DFT results

Q: What does DFT (r2SCAN) give for CuSe2 (Pnnm)?
A: The density is 6.26 g/cm³, the energy above competing phases is 2 meV/atom, the cohesive energy is 3.12 eV/atom and the states at Fermi level is 0.47 per eV per atom.